| formula | space group | system | theory | remark | result |
|---|---|---|---|---|---|
| P21/c Hf₀.₅Zr₀.₅O₂ with 18.8% of the cations replaced by Yb, charge-balanced by O vacancies at 4.69% site concentration | - | zero stress, one Hf₁₃Zr₁₃Yb₆O₆₁ special quasirandom structure (SQS) | DFT (r2SCAN) | not checked against measurements; the polar phase is strongly distorted; the monoclinic phase is strongly distorted | energy relative to the polar orthorhombic Pca2_1 phase -28.5 meV per formula unit |
| F_O in amorphous In-Ga oxide (In:Ga = 2:1) | - | O site, pre-defect bonds 1.92/1.93 Å to Ga and 2.12/2.17 Å to In, E_F = E_C, vs. ½F₂ and ½O₂ | DD-PBE0 | a learned potential made the glass; not checked against measurements; one site in one model | formation energy in charge state +1 -0.43 eV; formation energy in charge state -1 1.88 eV |
| heavily doped SiGe (F-43m) with 3.7% substitution of Ge by P ([P] = 8.7×10²⁰ cm⁻³) | - | ordered alloy phase, periodic dopants in the neutral charge state, undoped r2SCAN lattice vectors, spin-orbit effects omitted | HSE06 on r²SCAN geometries | this method missed its lab check | optical effective mass of electrons m*_opt 0.371 m_0; ω_p (unscreened) 1.80 eV |
| Sc4Ir7Ge6 | Im-3m | r2SCAN structure | DFT (r2SCAN) | - | ρλ at constant λ 25.3 ×10⁻¹⁶ Ω m² |
| SiCl₂N(CH₃)₂* fragmentation step giving N(CH₃)₂* + SiCl₂* on a NiSi(111) slab with an Ni/Si mixed termination | - | - | rev-vdW-DF2 | this method missed its lab check | E_a from the adsorbed reactant 0.73 eV |
| wurtzite zinc oxide | - | O vacancy, charge +1, spin 1/2, about C3v symmetry, nucleus: O with 4 Zn at 1.94 to 1.99 Å, 1.94 Å from the atom with the most spin, mean of 3 alike | hybrid DFT (HSE06) | this charge is never the stable one | net p-electron spin within the atom's projector augmented-wave sphere 0.019 electrons |
| (0001)-oriented alpha-quartz SiO₂ substrate with 9.7 geminal surface hydroxyls per nm² | - | ordered monolayer of the silanetriol C2H8O3Si (O-H* + R-Si(OH)3 → O-Si(OH)2R* + H2O, R = ethyl) | optB88-vdW on rev-vdW-DF2 geometries | not checked against measurements; the silanes aren't cross-linked; a small difference, which magnifies errors | reaction energy per additional molecule as coverage goes from 3.25 to 4.87 nm⁻² (negative if favourable) -0.7 eV |
| the gas-phase ion-pair formation e⁻ + Pt(CO)2(NH3) → Pt(CO)(NH3)⁻ + CO⁺ + e⁻ | - | - | r²SCAN-D4//ωB97X-D3(BJ) | not checked against measurements | minimum energy thermochemically required for the reaction at 0 K 14.27 eV |
| heavily doped InP (F-43m) with 3.12% substitution of P by Se ([Se] = 6.1×10²⁰ cm⁻³) | - | periodic doping with neutral atoms, cell held at the pristine r2SCAN+rVV10 size and shape | DFT (r2SCAN) | not checked against measurements; rough, as the carriers share unlike valleys | direction-averaged linear strain of the lattice at zero stress 0.321 %; linear lattice dilation per unit dopant density 5.23 Å³; calculated ΔE_g from dopant-induced strain only -0.056 eV |
| the gas-phase dissociative ionization e⁻ + HfI(NMe2) → Hf(NMe2) + I⁺ + 2 e⁻ | - | - | CCSD(T)//ωB97X-D3(BJ) | not checked against measurements; includes a large, rough spin-orbit shift | minimum energy thermochemically required for the reaction at 0 K 13.94 eV |
| tetragonal (P42/nmc) Hf0.5Zr0.5O2 with Sc on 3.12% of the cation sites and Ta on 3.12% of the cation sites | - | stress-free, one quasi-random Hf15Zr15ScTaO64 cell | HSE06 on r²SCAN+rVV10 geometries | not checked against measurements | ΔE_HOMO relative to the polar Pca2_1 phase, aligned at the anions -0.17 eV; CBM relative to the polar Pca21 phase's CBM, anion-aligned 0.08 eV |
| amorphous In2O3 | - | O atom (bonded to 4 In; 3.71 Å from the defect) at interstitial H (charge -1; as H on metal; nearest metals In at 1.8 Å, In at 2.0 Å, In at 2.2 Å, In at 3.0 Å and In at 3.4 Å) | DFT (r2SCAN) | such values missed their lab check; a learned potential made the glass; usually not the lowest form at this charge; includes a lasting rearrangement of the glass | C_Q(¹⁷O) -2.77 MHz; quadrupolar asymmetry parameter η_Q 0.56 |